Computed values

kesterite CZTSe (#82), [110], [001] shear strain component = +4.5% by PBEsol+D3(BJ) -> energy relative to the unstrained structure 4.899 meV per atom, shear stress τ 1.596 GPa
InAuSb2 (Cmmm) by PET-OMAD-S (machine-learned potential) -> polycrystalline shear modulus in the Voigt-Reuss-Hill approximation 9.69 GPa, E_VRH 27.32 GPa, Poisson's ratio ν_H in the Hill approximation 0.410, aggregate compressional wave velocity V_P 2.662 km s⁻¹, isotropic aggregate V_S 1.039 km s⁻¹, θ_D from the mean sound velocity 118.8 K
MgPbSSe (P-6m2) by rVV10 -> computed lowest direct bandgap 0.971 eV
Br2 Cd1 Cl2 K2 (#12) by DFT (PBEsol) -> formation enthalpy -1.56 eV per atom
Ni2AuSi (P4/mmm), on the lattice of Ni2AuGa by DFT (LDA) (remark: doubtful) -> net magnetization 0.00 μB per atom
LiBrF4 (I-4) by rev-vdW-DF2 -> hole effective mass (harmonic mean over directions) 5.193 mₑ
ordered In0.4Ga0.6As0.8P0.2 (#119) by PET-MAD-S 1.6 (machine-learned potential) -> polycrystalline shear modulus in the Voigt-Reuss-Hill approximation 35.16 GPa, E_VRH 88.52 GPa, elastic tensor component C11 113.8 GPa, elastic tensor component C12 23.09 GPa, elastic tensor component C13 45.24 GPa, elastic tensor component C33 95.47 GPa
Ca1 O8 V2 Zr1 (#119) by DFT (PBEsol) -> cell volume per atom 12.5 A^3/atom